First-principles data

CoTi2O5 in C2/c
functional: HSE06
optical permittivity ε_opt: 5.29
refractive index n: 2.30
optical anisotropy Δn: 0.091
normal-incidence reflectivity from ε∞: 0.155
electronic polarisability: 12.0 Å³ per formula unit

monoclinic IrMgO6Sm2 in P21/c
functional: PBEsol+U
optical permittivity ε_opt: 6.97
ε_ion: 11.0
refractive index n: 2.64
optical anisotropy Δn: 0.286
normal-incidence reflectivity from ε∞: 0.203
electronic polarisability: 18.7 Å³ per formula unit

SrCuBi in P63/mmc, holes
functional: r2SCAN + SOC
remark: The undoped crystal's own electrons and holes change the coefficient by 10 μV/K or more up to 10¹⁹ per cm³ at 300 K, up to 10²⁰ at 600 K and up to 10²⁰ at 900 K, and the second set's often at heavier doping and lower temperature too. Those values, of which some even have their sign reversed, hang on the overlap, and on giving electrons and holes the same relaxation time. r2SCAN can close a real gap
Seebeck coefficient at 600 K and a carrier concentration of 1e+18 cm⁻³: -22 μV K⁻¹
Seebeck coefficient at 600 K and a carrier concentration of 1e+19 cm⁻³: -14 μV K⁻¹
Seebeck coefficient at 600 K and a carrier concentration of 1e+20 cm⁻³: 43 μV K⁻¹

triclinic MnO7P2 in P-1, at 600 K
functional: r2SCAN+U
median free path of the heat carriers: 9.0 nm
median group velocity vg of the heat carriers: 3.6 km/s
median phonon lifetime (heat-carrying modes): 2.6 ps

monoclinic Cu4O5Pt in P2/m, at 300 K
functional: r2SCAN
single-grain lattice thermal conductivity κl (a axis, 100 nm grain): 17 W/m-K
intragranular κ_lat along the b axis (grain size 100 nm): 15 W/m-K
c-axis lattice thermal conductivity of a single 100 nm grain: 16 W/m-K

orthorhombic Hf3N2O3 in Cmcm
functional: r2SCAN
vib. free energy (50 K): 68 meV per atom
vib. free energy (100 K): 66 meV per atom
vib. free energy (200 K): 57 meV per atom
vib. free energy (298 K): 40 meV per atom
vib. free energy (600 K): -47 meV per atom
vib. free energy (1000 K): -218 meV per atom

rhombohedral LaO6SbSr2 in R-3
functional: r2SCAN
Sr phonon band center: 122 cm^-1
La phonon band center: 150 cm^-1
Sb phonon band center: 243 cm^-1
O phonon band center: 378 cm^-1

trigonal CaMn2Sb2 in P-3m1
functional: r2SCAN+rVV10
one-dimensional rms displacement of Ca atoms at 0 K: 0.055 angstrom
one-dimensional rms displacement of Mn atoms at 0 K: 0.049 angstrom
one-dimensional rms displacement of Sb atoms at 0 K: 0.039 angstrom

monoclinic H3O8VY3 in P21/m
functional: r2SCAN+U and HSE06
wavenumber ν̃ of the most intense IR line: 548 cm^-1
intensity of the strongest IR band: 1071 km/mol
total infrared absorption intensity: 10627 km/mol
highest infrared-active longitudinal optical mode frequency: 3762 cm^-1

cubic Au3Dy3Sb4 in I-43d, at 300 K
functional: r2SCAN
median free path of the heat carriers: 38 nm
median group velocity vg of the heat carriers: 1.8 km/s
median phonon lifetime (heat-carrying modes): 23 ps

Cu2MgSiTeSe3 in Cm, holes
functional: HSE06 + SOC
maximum power factor per unit relaxation time (PF/τ) at room temperature: 15 ×10¹⁰ W/(m K² s)
maximum power factor per unit relaxation time (PF/τ) at 600 K: 40 ×10¹⁰ W/(m K² s)
maximum power factor per unit relaxation time (PF/τ) at 900 K: 63 ×10¹⁰ W/(m K² s)

La2NTeF in I-4m2
functional: r2SCAN
one-dimensional rms displacement of La atoms at 298 K: 0.086 angstrom
one-dimensional rms displacement of N atoms at 298 K: 0.088 angstrom
one-dimensional rms displacement of Te atoms at 298 K: 0.103 angstrom
one-dimensional rms displacement of F atoms at 298 K: 0.094 angstrom